Simulation summary

Within HSE06, the (100) surface of ScPd4Au3 (I4/mmm) (6.1 Å film) is found to have a N(E) within ~0.2 eV of E_F of 0.294 states/eV per atom.

the TaRh (101) surface (P4/mmm) (4.6 Å film) was studied in r2SCAN+SOC, where its N(E) within ~0.2 eV of E_F equals 1.184 states/eV per atom.

Within PBEsol, the Nb6WPt (100) surface (I4/mmm) (9.2 Å film) is found to have a N(E) within ~0.2 eV of E_F of 1.002 states/eV per atom.

ordered InAs0.6Sb0.4 (C2/m) was studied in HISS+SOC, where its N(E) within ~0.2 eV of E_F equals 0.449 states/eV per atom.

Within HSE06, the ZrRhAu (100) surface (I4mm) (8.5 Å film) is found to have a N(E) within ~0.2 eV of E_F of 0.420 states/eV per atom.

the Ti3FeRh2 (110) surface (P4/mmm) (4.1 Å film) was studied in rMS-RPBEl (remark: doubtful), where its N(E) within ~0.2 eV of E_F equals 0.770 states/eV per atom.

Within HISS, the Pt4Pd5Ge4 (101) surface (I4/m) (3.7 Å film) is found to have a N(E) within ~0.2 eV of E_F of 0.361 states/eV per atom.

the In2Te (0001) surface (P-3m1) (16.6 Å film) was studied in PBEsol, where its N(E) within ~0.2 eV of E_F equals 0.375 states/eV per atom.

Within r2SCAN+D3(BJ), the MgZn6Ga2 (010) surface (Immm) (14.9 Å film) is found to have a N(E) within ~0.2 eV of E_F of 0.276 states/eV per atom.

Within MS-PBEl, CaPdBi (F-43m) is found to have a N(E) within ~0.2 eV of E_F of 0.684 states/eV per atom and an average Fermi velocity of 4.945 10⁵ m/s.

A sheet of HfTaS3Se (Pm) (1 layer) was studied in HSEsol (remark: doubtful), where its N(E) within ~0.2 eV of E_F equals 0.311 states/eV per atom.

Within r2SCAN, the In2Se (001) surface (Cmcm) (9.0 Å film) is found to have a N(E) within ~0.2 eV of E_F of 0.336 states/eV per atom.

Within PBEsol, the TaNi7As2 (100) surface (I4/mmm) (7.3 Å film) is found to have a N(E) within ~0.2 eV of E_F of 0.643 states/eV per atom.

the YNiZn3 (100) surface (P21/m) (12.1 Å film) was studied in vdW-DF, where its N(E) within ~0.2 eV of E_F equals 0.624 states/eV per atom.

Within PBEsol, the MnFeAl2 (110) surface (Cmcm) (4.1 Å film) is found to have a N(E) within ~0.2 eV of E_F of 0.684 states/eV per atom, a spin polarisation near the Fermi level of -29.25 % and a maximum local spin moment of 2.854 μ_B.

Within HSE06, the (101) surface of PdAgSn4 (P4/mmm) (3.8 Å film) (remark: doubtful) is found to have a N(E) within ~0.2 eV of E_F of 0.395 states/eV per atom.

Within PBEsol, the Ti2CoZn (110) surface (P4/mmm) (6.3 Å film) is found to have a N(E) within ~0.2 eV of E_F of 1.030 states/eV per atom, a spin polarisation near the Fermi level of 13.56 % and a maximum local spin moment of 0.813 μ_B.

the SrRhGe3 (100) surface (I4mm) (8.8 Å film) was studied in PBEsol, where its N(E) within ~0.2 eV of E_F equals 0.573 states/eV per atom.

Within MS-B86bl, the PdAuSb2 (10-10) surface (P-3m1) (14.7 Å film) is found to have a N(E) within ~0.2 eV of E_F of 0.458 states/eV per atom.

the RhCo8 (100) surface (I4/mmm) (3.7 Å film) was studied in PBEsol+SOC, where its N(E) within ~0.2 eV of E_F equals 1.518 states/eV per atom, its maximum local spin moment equals 1.886 μ_B and its maximum on-site orbital magnetic moment (absolute value) equals 0.122 μ_B.

Within HSE06, the Mn2Co2SiGe (11-20) surface (P-6m2) (6.0 Å film) is found to have a N(E) within ~0.2 eV of E_F of 0.201 states/eV per atom, a spin polarisation near the Fermi level of 15.41 % and a maximum local spin moment of 3.933 μ_B.

Within rev-vdW-DF2, the Ag3In2Sn2 (001) surface (C2/m) (9.6 Å film) (remark: doubtful) is found to have a N(E) within ~0.2 eV of E_F of 0.394 states/eV per atom.

Within HSE06, Sc2C (P-3m1) is found to have a N(E) within ~0.2 eV of E_F of 0.550 states/eV per atom and an average Fermi velocity of 2.725 10⁵ m/s.

Hf3N (R-3c) was studied in PBEsol, where its N(E) within ~0.2 eV of E_F equals 0.693 states/eV per atom, its arithmetic mean of the Voigt and Reuss shear moduli equals 86.07 GPa, its Hill Young's modulus E_H equals 218.9 GPa, its elastic stiffness constant C11 equals 269.4 GPa, its elastic stiffness constant C12 equals 105.9 GPa and its elastic stiffness constant C13 equals 105.8 GPa.